DFT results

Q: What does HSE06 give for interstitial H near the interface of nitrided SiO2 on Si(110) (host a-SiO2, depth from interface 1: 0.5 Å, bonded neighbors: 1 N at q = +1, 1 Si at q = -1) (remark: one site in one model; one charge is only metastable; this method missed its lab check)?
A: The transition level above valence band of Si (+1/-1) is 1.31 eV, the transition level below conduction band of Si (+1/-1) is -0.18 eV, the transition level above valence band of amorphous SiO2 (+1/-1) is 4.79 eV and the transition level below conduction band of amorphous SiO2 (+1/-1) is 2.68 eV.

Task: estimate the PBEsol result for diffusion of the interstitial F along the Σ3 (111)[1-10] symmetric tilt grain boundary in CsCl-type NiAl (remark: not checked against measurements; some host atoms leave their sites in the lowest form).
Answer: migration barrier (along [1-10]) 0.59 eV, migration barrier (along [11-2]) 0.59 eV, migration barrier in the easiest direction minus the bulk's 0.35 eV and migration barrier in the easiest direction minus the bulk's, plus the segregation energy -1.15 eV

Q: What does optB86b-vdW on r2SCAN geometries give for interstitial Li in Hf (space group P63/mmc) (remark: not checked against measurements)?
A: The solution energy (against bulk Li) is 2.87 eV.

Task: estimate the HSE06 result for H in an interstitial position (H_{i}) in zinc-blende AsB (net magnetization 1 μB (q = 0), 0 μB (q = -1), metastable geometry for q = 0).
Answer: transition level above valence band (0/-1) 0.66 eV and transition level below conduction band (0/-1) 1.16 eV

Task: estimate the r2SCAN ΔSCF on r2SCAN+rVV10 geometries result for an N atom (bonded to 2 C and Si, and to Mg of the surface; one of 2 alike) of intact adsorbed SiMe2(NMe2)2 on bare MgO(100) (coverage 0.71 per nm²) (remark: its lab check passed, but had no case like this).
Answer: core-level N 1s binding energy (from the vacuum level of the adsorbate-free surface, calibrated to one measured line) 403.98 eV

Task: estimate the r2SCAN+rVV10 result for the reaction Si-N + HCl → Si-Cl + H-N of one molecule with one Si-N bond in silicon-rich a-SiN:H ([H] = 13 at.%, cell composition Si52N56H16) (at one 1.76 Å bond picked for a low product, with the attacked Si bonded to 1 H, 2 N and 1 Si, and the leaving N to 3 Si at angles of 119° and 125° to the bond) (remark: this method missed its lab check on reaction energies; the glass is a bond-switching model).
Answer: reaction energy (from the free gas and the empty glass, negative if favourable) -0.97 eV

Task: estimate the r2SCAN result for an O atom occupying a P lattice site (OP) in 3C-GaP (charge state -1, Cs symmetry).
Answer: mean distance from O to 2 Ga neighbours (for the defect's O, 64-site cell, one k-point) 1.921 Å and net spin moment 0 μB

Q: What does HSE06 give for the C–Si complex (CAl–SiAl) in α-Al2O3 (charge +1, spin 1/2, about C3 symmetry, nucleus: Al with 6 O at 1.80 to 2.14 Å, 3.12 Å from the atom with the most spin, mean of 3 alike) (remark: the isotropic part lacks core polarization)?
A: The principal ²⁷Al hyperfine value (smallest in size) is 14.1 MHz, the principal ²⁷Al hyperfine value (middle in size) is 14.3 MHz and the principal ²⁷Al hyperfine value (largest in size) is 18.7 MHz.

Q: What does HSE06 give for the Ca–Si complex (CaHf–SiHf) in monoclinic HfO2 (space group P21/c, #14) (charge -1, spin 1/2, about C1 symmetry, nucleus: Ca with 7 O at 2.19 to 2.78 Å, part of the defect, 2.78 Å from the atom with the most spin) (remark: this charge is never the stable one; the isotropic part lacks core polarization)?
A: The isotropic ⁴³Ca hyperfine coupling a is -1.44 MHz and the axial ⁴³Ca hyperfine coupling b (A∥ = a + 2b) is -0.44 MHz.

Q: What does r2SCAN+rVV10 give for 2H-stacked WS2 (P63/mmc) in which antimony substitutes for 2.08% of the sulfur atoms (impurity density 7.7×10²⁰ cm⁻³) (layered bulk, ordered array of neutral dopants, undoped r2SCAN+rVV10 cell) (remark: not checked against measurements)?
A: The mean linear lattice strain if the cell were freed is 0.240 %, the lattice strain along c if the cell were freed is 0.149 %, the lattice strain perpendicular to c if the cell were freed is 0.285 %, the linear lattice strain per dopant density is 3.13 Å³ and the calculated change in the band gap from the dopants' lattice strain alone is 0.004 eV.

Q: What does RPBE//rev-vdW-DF2 give for atomic N adsorbed on Al/Co-terminated CoAl(110) precovered with 6.6 Al(CH3) per nm² (0.91 nm² cell) (remark: the same calculation in rev-vdW-DF2 missed its lab check on clean surfaces)?
A: The formation energy (against NH3(g) and H2(g)) is 1.54 eV and the change in adsorption energy from the clean surface (positive if weaker) is 0.92 eV.

Q: What does r2SCAN+rVV10 give for the etch step *RuCl + *Cl → RuCl2(g) (the Ru is an adatom, and takes Cl from the terrace) on RuAl(110) with 6.0 Cl per nm² on its terrace (1.00 nm² cell) (remark: not checked against measurements; r2SCAN+rVV10's magnetism here may be an artefact)?
A: The reaction energy (to the adsorbed products, before desorption) is 0.20 eV.